scalar-relativistic PBE0 run on single gas-phase pair of neutral Si and Te atoms, lowest electronic state found, relative to the separate atoms (remark: not checked against measurements) finished: interaction energy (0.6 Å apart) = 805.7 eV, interaction energy (0.7 Å apart) = 492.1 eV, interaction energy (0.8 Å apart) = 300.6 eV, interaction energy (0.9 Å apart) = 188.9 eV, interaction energy (1 Å apart) = 123.0 eV, interaction energy (1.1 Å apart) = 82.20 eV